r2SCAN+rVV10 gives a shorted capacitor of polar (Pca21) ZrO2 (001) between Ti-ended TiN(111) electrodes (8 cation planes thick, rock-salt TiN strained to fit the film, abrupt single-domain model, polarization counted from cubic fluorite, with 1/2 O removed and 1/2 F added for each outermost cation at its top interface, polarized away from the top interface, at the interface that the polarization points away from) (remark: not checked against measurements) an areal number density of film Zr to electrode Ti contacts of 23.8 per nm², a min. contact length (film Zr to electrode Ti) of 3.11 Å and an average Zr(film)–Ti(electrode) bond length of 3.45 Å. r2SCAN+rVV10 predicts that a shorted capacitor of polar (Pca21) Hf0.5Zr0.5O2 (001) between N-ended TiN(111) electrodes (8 cation planes thick, ordered alloy, rock-salt TiN strained to fit the film, abrupt single-domain model, polarization counted from cubic fluorite, with 1 O added for each outermost cation at its top interface, polarized toward the top interface, at the interface that the polarization points away from) (remark: not checked against measurements; an electrode reconstructed) has an areal number density of film Zr to electrode Ti contacts of 5.0 per nm², a min. contact length (film Zr to electrode Ti) of 3.28 Å and an average Zr(film)–Ti(electrode) bond length of 3.63 Å.